Computed values

Within GGA-PBEsol, S at the Σ17 (530)[001] symmetric tilt grain boundary in bcc Mo (1.15 solute atoms per nm²) (remark: the same calculation in r2SCAN missed its lab check) is found to have a segregation energy at the most favorable segregation site, referenced to the lowest-energy bulk Mo site (negative means segregation is favorable) of -2.20 eV.